Computed values

Sn3Si4 (space group R-3m, No. 166) was studied in DFT (r2SCAN), where its unit-cell parameter a equals 4.197 Å, its lattice parameter c equals 72.03 Å, its crystallographic density D_x equals 4.248 g cm⁻³ and its average nearest-neighbour interatomic distance equals 2.505 Å. Pd2PtMg3 (space group P4/mmm, No. 123) was studied in DFT (r2SCAN), where its unit-cell parameter a equals 3.019 Å, its lattice parameter c equals 10.26 Å, its crystallographic density D_x equals 8.538 g cm⁻³, its average nearest-neighbour interatomic distance equals 2.728 Å and its mean interatomic distance between platinum and its 12 nearest neighbouring atoms equals 2.823 Å. Within DFT (r2SCAN), IrNiCu (space group I4mm) (at 2.5 GPa) is found to have a unit-cell parameter a of 2.618 Å, a lattice parameter c of 10.57 Å, a crystallographic density D_x of 14.42 g cm⁻³, an average nearest-neighbour interatomic distance of 2.511 Å, a shortest Cu–X distance (X in the first shell) of 2.504 Å and a distance from copper to the furthest atom in its first coordination sphere of 2.639 Å. Within DFT (PBEsol), MnGaAl (space group P42/mmc) is found to have a unit-cell parameter a of 4.202 Å, a lattice parameter c of 5.234 Å, a crystallographic density D_x of 5.449 g cm⁻³ and an average nearest-neighbour interatomic distance of 2.475 Å.